When Ca$_{6}$SeS$_{5}$ (C2/m) is calculated with GGA-PBEsol, the shear modulus (Hill average) is 40.45 GPa, the Young's modulus (Hill average) is 98.99 GPa, the Poisson's ratio (Hill average) is 0.224, the longitudinal speed of sound in a polycrystal is 6.261 km/s, the transverse speed of sound in a polycrystal is 3.735 km/s and the elastic Debye temperature is 433.4 K. We ran MACE-MPA-0 (machine-learned potential) on Ba2Sr2IrS6 (R32) and found that its shear modulus (Hill average) is 14.97 GPa, its Young's modulus (Hill average) is 37.31 GPa, its highest zone-centre vibration of the computed cell is 297.5 cm⁻¹, its energy of mixing from Ba4IrS6 and Sr4IrS6 in the R-3c structure is 12.87 meV/atom, its Poisson's ratio (Hill average) is 0.246 and its longitudinal speed of sound in a polycrystal is 3.060 km/s. When HgP$_{2}$ (P4$_{3}$2$_{1}$2) is calculated with PET-MAD-S 1.6 (machine-learned potential), the shear modulus (Hill average) is 26.21 GPa, the Young's modulus (Hill average) is 67.52 GPa, the elastic constant C11 is 78.47 GPa, the elastic constant C12 is 38.21 GPa, the elastic constant C13 is 39.15 GPa and the elastic constant C33 is 89.70 GPa. When ZrPdSn (P6$_{3}$/mmc) is calculated with SevenNet-0 (machine-learned potential), the shear modulus (Hill average) is 37.01 GPa, the Young's modulus (Hill average) is 101.2 GPa, the elastic constant C11 is 188.1 GPa, the elastic constant C12 is 105.7 GPa, the elastic constant C13 is 94.31 GPa and the elastic constant C33 is 178.6 GPa. We ran PBE0 on PbSbO2Cl (Cmcm) and found that its shear modulus (Hill average) is 25.68 GPa, its Young's modulus (Hill average) is 66.29 GPa, its Poisson's ratio (Hill average) is 0.291, its longitudinal speed of sound in a polycrystal is 3.546 km/s, its transverse speed of sound in a polycrystal is 1.926 km/s and its elastic Debye temperature is 239.7 K. When Ba$_{4}$AsP (P4/mmm) is calculated with MACE-MPA-0 (machine-learned potential), the shear modulus (Hill average) is 8.62 GPa, the Young's modulus (Hill average) is 23.43 GPa, the elastic constant C11 is 40.13 GPa, the elastic constant C12 is 27.57 GPa, the elastic constant C13 is 16.19 GPa and the elastic constant C33 is 50.39 GPa. When Pt$_{2}$CuIn (P4/mmm) is calculated with PET-OMat-S (machine-learned potential), the shear modulus (Hill average) is 61.27 GPa, the Young's modulus (Hill average) is 163.7 GPa, the elastic constant C11 is 231.6 GPa, the elastic constant C12 is 124.7 GPa, the elastic constant C13 is 137.5 GPa and the elastic constant C33 is 230.8 GPa. When GaAlSb$_{2}$ (Pca2$_{1}$) is calculated with PET-OMat-S (machine-learned potential), the shear modulus (Hill average) is 26.69 GPa, the Young's modulus (Hill average) is 66.84 GPa, the Poisson's ratio (Hill average) is 0.252, the Vickers hardness (empirical estimate) is 4.030 GPa, the longitudinal speed of sound in a polycrystal is 3.958 km/s and the transverse speed of sound in a polycrystal is 2.279 km/s. Experimentally, Al0.5Ga0.5Sb (alloy, F-43m) has a Knoop hardness of 335 kgf/mm² (polycrystal). When CaMgAu2 (R-3m) is calculated with PET-OMAD-S (machine-learned potential), the shear modulus (Hill average) is 23.08 GPa, the Young's modulus (Hill average) is 59.06 GPa, the elastic constant C11 is 112.2 GPa, the elastic constant C12 is 52.54 GPa, the elastic constant C13 is 30.71 GPa and the elastic constant C33 is 35.51 GPa. We ran GGA-PBEsol on BeHg$_{2}$S$_{3}$ (Cmc2$_{1}$) and found that its shear modulus (Hill average) is 25.62 GPa, its Young's modulus (Hill average) is 68.57 GPa, its highest zone-centre vibration of the computed cell is 532.6 cm⁻¹, its Poisson's ratio (Hill average) is 0.338, its longitudinal speed of sound in a polycrystal is 3.944 km/s and its transverse speed of sound in a polycrystal is 1.949 km/s. When Ba$_{3}$CaAu$_{2}$O$_{4}$Cl$_{2}$ (Pm) is calculated with GGA-PBEsol, the shear modulus (Hill average) is 14.90 GPa, the Young's modulus (Hill average) is 40.49 GPa, the highest zone-centre vibration of the computed cell is 595.5 cm⁻¹, the energy of mixing from Ba2AuO2Cl and Ca2AuO2Cl in the R-3m structure is 25.39 meV/atom, the Poisson's ratio (Hill average) is 0.359 and the longitudinal speed of sound in a polycrystal is 3.417 km/s. When Mg$_{2}$ZnNiO$_{4}$ (Cmmm) is calculated with HSE06 (remark: not the ground state), the shear modulus (Hill average) is 110.2 GPa, the Young's modulus (Hill average) is 275.4 GPa, the largest spin moment on one atom is 1.724 μB, the energy of mixing from Mg3NiO4 and Zn3NiO4 in the Cmmm structure is -3.361 meV/atom, the Poisson's ratio (Hill average) is 0.250 and the longitudinal speed of sound in a polycrystal is 7.929 km/s. We ran SevenNet-l3i5 (machine-learned potential) on ZrAg4 (C2/m) and found that its shear modulus (Hill average) is 24.53 GPa, its Young's modulus (Hill average) is 67.47 GPa, its Poisson's ratio (Hill average) is 0.375, its longitudinal speed of sound in a polycrystal is 3.641 km/s, its transverse speed of sound in a polycrystal is 1.628 km/s and its elastic Debye temperature is 205.8 K. We ran PET-MAD-S 1.6 (machine-learned potential) on Hf$_{2}$AsP (P6$_{3}$/mmc) and found that its shear modulus (Hill average) is 81.34 GPa, its Young's modulus (Hill average) is 204.3 GPa, its elastic constant C11 is 214.2 GPa, its elastic constant C12 is 86.71 GPa, its elastic constant C13 is 107.9 GPa and its elastic constant C33 is 223.8 GPa. We ran PET-OMat-S (machine-learned potential) on MgAs$_{2}$P$_{2}$ (P2$_{1}$/c) and found that its shear modulus (Hill average) is 25.07 GPa, its Young's modulus (Hill average) is 64.06 GPa, its highest zone-centre vibration of the computed cell is 414.8 cm⁻¹, its energy of mixing from MgP4 and MgAs4 in the P21/c structure is 37.79 meV/atom, its Poisson's ratio (Hill average) is 0.278 and its longitudinal speed of sound in a polycrystal is 4.782 km/s. We ran EAM (force field) on Ni3Pt (P63/mmc) and found that its shear modulus (Hill average) is 63.51 GPa, its Young's modulus (Hill average) is 172.5 GPa, its elastic constant C11 is 303.6 GPa, its elastic constant C12 is 185.6 GPa, its elastic constant C13 is 135.0 GPa and its elastic constant C33 is 311.2 GPa. When Mg$_{3}$Zr$_{4}$ (P6$_{3}$/m) is calculated with EAM (force field), the shear modulus (Hill average) is 32.19 GPa, the Young's modulus (Hill average) is 86.70 GPa, the elastic constant C11 is 133.9 GPa, the elastic constant C12 is 77.99 GPa, the elastic constant C13 is 62.28 GPa and the elastic constant C33 is 178.1 GPa. We ran PET-OMat-S (machine-learned potential) on IrIn$_{2}$ (Fm$\bar{3}$m) and found that its shear modulus (Hill average) is 18.73 GPa, its Young's modulus (Hill average) is 52.92 GPa, its elastic constant C11 is 126.4 GPa, its elastic constant C12 is 88.62 GPa, its elastic constant C44 is 18.61 GPa and its Poisson's ratio (Hill average) is 0.413. When SrMgBiI (R$\bar{3}$m) is calculated with SevenNet-0+D3(BJ) (machine-learned potential), the shear modulus (Hill average) is 7.63 GPa, the Young's modulus (Hill average) is 19.87 GPa, the elastic constant C11 is 35.09 GPa, the elastic constant C12 is 18.72 GPa, the elastic constant C13 is 9.09 GPa and the elastic constant C33 is 18.96 GPa. When MgAgP (F$\bar{4}$3m) is calculated with PET-OMat-S (machine-learned potential), the shear modulus (Hill average) is 32.01 GPa, the Young's modulus (Hill average) is 80.74 GPa, the elastic constant C11 is 97.13 GPa, the elastic constant C12 is 35.96 GPa, the elastic constant C44 is 33.00 GPa and the Poisson's ratio (Hill average) is 0.261. When Sc$_{8}$As$_{3}$Se$_{4}$ (C2/m) is calculated with PET-OMat-S (machine-learned potential), the shear modulus (Hill average) is 44.24 GPa, the Young's modulus (Hill average) is 111.2 GPa and the Poisson's ratio (Hill average) is 0.257. We ran SevenNet-l3i5+D3(BJ) (machine-learned potential) on Mg2CdO3 (P2/m) and found that its shear modulus (Hill average) is 74.99 GPa, its Young's modulus (Hill average) is 193.8 GPa, its Poisson's ratio (Hill average) is 0.292, its longitudinal speed of sound in a polycrystal is 6.917 km/s, its transverse speed of sound in a polycrystal is 3.750 km/s and its elastic Debye temperature is 562.8 K. We ran SevenNet-0 (machine-learned potential) on Li$_{3}$Hg$_{2}$In$_{3}$Se$_{3}$S$_{5}$ (P1) and found that its shear modulus (Hill average) is 13.61 GPa, its Young's modulus (Hill average) is 36.00 GPa, its highest zone-centre vibration of the computed cell is 315.4 cm⁻¹, its energy of mixing from Li3Hg2In3Se8 and Li3Hg2In3S8 in the P-4 structure is 5.899 meV/atom, its Poisson's ratio (Hill average) is 0.323 and its longitudinal speed of sound in a polycrystal is 3.321 km/s. When chalcopyrite CuBSe$_{2}$ (I$\bar{4}$2d) is calculated with GGA-PBEsol, the shear modulus (Hill average) is 52.43 GPa, the Young's modulus (Hill average) is 134.1 GPa, the elastic constant C11 is 152.5 GPa, the elastic constant C12 is 77.38 GPa, the elastic constant C13 is 78.10 GPa and the elastic constant C33 is 139.7 GPa.